Computed values

conversion of H3PO4 and SiCl(OSiH3)3 to SiCl(OSiH3)2(OP(O)(OH)2) and SiH3(OH) in aqueous medium, undissociated molecules at 1 mol/L in pure water, no explicit solvent by LC-ωPBE-D3(BJ)/SMD//B3LYP-D4 (remark: checked against only a few measurements) -> Gibbs free energy of reaction at 25 °C 18.7 kJ mol⁻¹
ZrO2 (P42/nmc), Mn on Zr's site by DD-RSH-CAM (remark: this method missed its lab check on levels) -> E_ZPL (electron capture, initial charge -1) 3.92 eV, d_FC (electron capture, initial charge state -1) 2.06 eV, average phonon energy for electron capture in charge state -1 64 meV, lower bound on the Huang–Rhys factor S for electron capture in charge state -1 32.3, classical barrier for nonradiative electron capture in the -1 charge state 0.42 eV, free-to-bound emission peak (radiative electron capture, initial q = -1) 1.86 eV
isolated system of one neutral strontium atom and one neutral technetium atom, lowest electronic state found, head-on collision, by centre-of-mass energy by scalar-relativistic Hartree-Fock (remark: not checked against measurements) -> closest-approach distance at 3000 eV 0.468 Å
InGaZnO4 in the amorphous phase, O atom (neighbours Zn at 1.92 Å (which has 4 O), In at 2.08 Å (5 O), In at 2.08 Å (5 O); 3.91 Å from the defect) at an O vacancy (charge 0; the missing O was bonded to 2 In and 2 Zn; nearest metals In at 1.4 Å, Zn at 1.8 Å, In at 2.4 Å, Zn at 2.8 Å and In at 3.8 Å) by LAK ΔSCF on r2SCAN geometries (remark: not checked against measurements; a learned potential made the glass) -> oxygen 1s core-level binding energy minus its mean value in the film without defects -0.68 eV
substrate-free HfO2 film 6 cation layers thick, cut parallel to the (100) plane of the antipolar Pbca crystal, indexed on a 10.0 × 5.2 × 5.0 Å cell, at -3% biaxial strain, bare by one-shot HSE06 on r2SCAN+rVV10 orbitals and geometries (remark: not checked against measurements; it may have no barrier to the lower form; only metastable) -> surface energy (mean of both faces, relative to the equally strained crystal) 1.95 J m-2, excess energy over the strain-free bulk monoclinic polymorph (P21/c) 647.8 meV per cation
α-cristobalite SiO2(101) with 4.9 single silanols per nm², C atom (in a molecule with no bond to the surface; bonded to 2 H, O and C) of intact adsorbed EtOH, coverage 0.61 per nm² by r2SCAN+rVV10 -> interatomic distance between bonded C and H atoms 1.09 Å, interatomic distance between bonded C and O atoms 1.44 Å, d_C-C 1.51 Å, z − z(top heavy atom of the adsorbate-free surface) 2.5 Å
diffusion of the pair of substitutional Si and a vacancy on Ti sites along the Σ5 (210)[001] symmetric tilt grain boundary in rock-salt TiN by DFT-r2SCAN (remark: not checked against measurements; not relaxed in its magnetic state) -> barrier height for diffusive migration along [001] 3.00 eV, excess migration barrier over bulk for the easiest direction -0.70 eV, migration barrier in the easiest direction minus the bulk's, plus the segregation energy -1.94 eV
electron-impact dissociative attachment of RhOI2 gas forming RhI2 and O⁻ by ωB97M-V//ωB97X-D3(BJ) (remark: not checked against measurements; unsure, as CCSD(T) disagrees; a ground state's spin is unsure) -> E_th (thermochemical, 0 K) 1.84 eV
aqueous conversion of [Zn(CH3S)(H2O)4]⁺ (trigonal bipyramidal, singlet, ligand bound by 1 thiol S) to [Zn(CH3S)(H2O)5]⁺ (octahedral, singlet, ligand bound by 1 thiol S), balanced by liquid water; ligand, in any protonation state: methanethiolate by ωB97M-V/SMD//B3LYP-D4 with 12 explicit outer waters and a learned potential's vibrations (remark: not checked against measurements; unsure by about 10 kJ/mol) -> ΔG⦵ at 25 °C 11.0 kJ mol⁻¹
gas-phase dissociative ionization e⁻ + HfCl(OMe)3 → Hf(OMe)3 + Cl⁺ + 2 e⁻ by PBE0-D3(BJ)//ωB97X-D3(BJ) (remark: not checked against measurements) -> E_th (thermochemical, 0 K) 18.31 eV
β-silicon nitride (P6_3/m), vanadium on the Si site, net spin 2 μB at charge -1 and 3 μB at charge -2 by DFT-HSE06 -> total mass-weighted distortion ΔQ (-1/-2) 1.07 amu^½ Å, peak atomic displacement for the -1/-2 charge-state pair 0.11 Å
gaseous Si(NEt2)(OMe)2, name: (diethylamido)dimethoxosilicon by B2GP-PLYP-D3(BJ)//ωB97X-D3(BJ) (remark: not checked against measurements) -> first vertical ionization energy 6.93 eV, AIE 5.41 eV, vertical EA 0.29 eV, adiabatic electron affinity EA_ad 1.21 eV, anion vertical detachment energy 2.04 eV